* ordered In0.25Ga0.75S, 2D form: PBE ΔE_mix vs. isostructural 2D GaS and 2D InS 15.36 meV/atom